Calculated properties

1. gaseous AlBr2I, 10 Pa in a N2 background of 100 Pa: unimolecular rate theory on ωB97M-V//PBE0-D3(BJ) (remark: this method missed its lab check on main-group rates) log10 of an upper bound on the total one-step unimolecular decomposition rate in s⁻¹ at 100 °C -30.9, log10 of an upper bound on the total one-step unimolecular decomposition rate in s⁻¹ at 200 °C -21.8, log10 of an upper bound on the total one-step unimolecular decomposition rate in s⁻¹ at 300 °C -15.9, log10 of an upper bound on the total one-step unimolecular decomposition rate in s⁻¹ at 400 °C -11.9
2. bare Pd(111) facet, reaction SiMe3(NMe2) → SiMe3* + NMe2* (dissociative adsorption), 1.05 nm² surface cell: RPBE//r²SCAN+rVV10 (remark: r2SCAN+rVV10 missed its lab check on barriers; its electronic state is in doubt) transition-state energy relative to the adsorbed state 1.44 eV, ΔETS with reactants at infinite separation as reference 2.03 eV, backward reaction barrier 0.74 eV, energetic span δE, max(Ej − Ei) with state j after state i 2.03 eV
3. bare (110)-oriented molybdenum surface, ordered monolayer of the phosphonic acid C2H7O3P (R-PO(OH)2 → RPO3H* + ½ H2, R = ethyl): rev-vdW-DF2 (remark: this kind of calculation missed its lab check) molecular areal density of lowest energy per molecule (candidates 3.58, 4.09 and 4.77) 4.77 molecules/nm²
4. clean (010) face of orthorhombic NiSi (Pnma, shortest axis b), C atom (bonded to 2 H, C and Al; one of 2 alike) of intact adsorbed AlEt3, at a coverage of 0.89/nm²: r²SCAN ΔSCF on r²SCAN+rVV10 geometries (remark: not checked against measurements; the thin slab distorts; the surface is metastable, as it has a lower form; at best metastable, as a reacted form is lower) core-level C 1s binding-energy shift (relative to C bonded to 2 H, C and Al in gaseous AlEt3, after adding the adsorbate-free surface's work function) -1.61 eV, initial-state part of the C 1s shift (relative to C bonded to 2 H, C and Al in gaseous AlEt3, after adding the adsorbate-free surface's work function) 0.23 eV, final-state (screening) part of the C 1s shift (relative to C bonded to 2 H, C and Al in gaseous AlEt3, after adding the adsorbate-free surface's work function) -1.84 eV
5. low-cristobalite SiO2(101) carrying 4.9 single silanol (≡Si–OH) sites per nm², etch step (*CH2)2(*O)SiF + HCl(g) → (*CH2)2SiClF + *OH (HCl breaking the Si-O back bond; CH2 in place of two of the site's O neighbours), 1.63 nm² surface cell: HSE06-D3(BJ)//r²SCAN+rVV10 (remark: not checked against measurements) ΔE_ads prior to reaction (< 0 when bound) -0.51 eV, product energy relative to the separated reactants 0.43 eV
6. CH3I* dissociation to CH3* + I* over ε-TaN(10-11) with N termination: optB88-vdW//rev-vdW-DF2 (remark: the same calculation in rev-vdW-DF2 missed its lab check) Ea from the adsorbed reactant 0.44 eV, Ea,app (from the gas-phase reactant) -1.10 eV
7. gaseous Ta(NtBu)H, name: (tert-butylimido)hydridotantalum: r²SCAN-D4//ωB97X-D3(BJ) (remark: not checked against measurements; lacks the spin-orbit correction) vertical detachment energy of the anion 1.04 eV
8. bare Ru(0001), C atom (in CH3; bonded to 3 H, and to 3 Ru of the surface) of the adsorbed product of the step InMe3 → InMe2* + Me*, coverage 0.99 per nm²: r²SCAN+rVV10 (remark: the product may have lower forms) shortest C-H bond distance 1.11 angstrom, C-H bond length (max) 1.12 angstrom, shortest C–Ru bond length to the surface 2.28 angstrom, d_max(C–Ru) to the surface 2.30 angstrom, vertical position with respect to the top non-H surface atom prior to adsorption 1.7 angstrom
9. electron-impact ion-pair formation from gas-phase MoF5(SH) producing MoF5⁻ and SH⁺: r²SCAN-D4//ωB97X-D3(BJ) (remark: not checked against measurements) Eth (thermochemical, 0 K) 9.15 eV
10. an extra Ca atom in amorphous Si3N4, charge +2, Fermi level at mid-gap, mean over cells' lowest sites: PBEsol on r²SCAN geometries (remark: not checked against measurements; a learned potential made the glass; the guest binds to a flaw of the glass in some cells) E_sol (ref. bulk Ca) -1.56 eV, solution energy relative to an isolated Ca atom -3.67 eV
11. the gas-phase reaction SiCl3N(C(CH3)(NCH(CH3)2))(CH(CH3)2) → CH3CH(CH3)NC(CH3)NC(CH3)CH3 + SiHCl3: ωB97M(2)//PBE0-D3(BJ) (remark: the same calculation in ωB97M-V missed its lab check on main-group barriers) ΔH‡(298 K), single step 228.0 kJ/mol
12. bond cleavage in MoO2(NH)Cl* yielding MoO2(NH)* and Cl* on the Mo/N-terminated (001) facet of β-phase Mo2N: RPBE//rev-vdW-DF2 (remark: this method puts whole depositions too far uphill; the program warned about an electronic state) reaction energy at infinite separation of the adsorbed species 0.08 eV
13. rutile SnO2 [#136], Sr(Sn) center: hybrid DFT (HSE06) dNN(Sr–O) at q = +2 2.22 angstrom, distance of the Sr atom from the lattice site, charge +2 0.63 angstrom, dNN(Sr–O) at q = +1 2.20 angstrom, distance of the Sr atom from the lattice site, charge +1 0.47 angstrom, dNN(Sr–O) at q = -1 2.27 angstrom, distance of the Sr atom from the lattice site, charge -1 0.11 angstrom
14. atomic N adsorbed on Si(110), with one H on each top Si atom, coverage 0.80 per nm²: r²SCAN+rVV10 (remark: at best metastable, as a reacted form is lower in r2SCAN+rVV10; a bond of the surface opens) shortest bond from adsorbate N to surface Si 1.67 angstrom
15. hydroxylated monoclinic HfO2(-111), with 2.3 terminal OH, 2.3 bridging OH and 2.3 H2O per nm², reaction O-H* + SiMe3(NMe2) → O-SiMe3* + HNMe2 (first ligand exchange), 1.31 nm² supercell: r²SCAN+rVV10 (remark: this method missed its lab check on barriers; a higher saddle may lie on the way; a lower path may exist; includes a rearrangement after desorption) effective barrier with desorption included (largest climb from any state to a later one along the reaction path) 0.55 eV
16. SnCl⁻ + I dissociation channel of electron attachment to an isolated SnClI molecule: ωB97M-V//ωB97X-D3(BJ) (remark: not checked against measurements) Eth (thermochemical, 0 K) 1.28 eV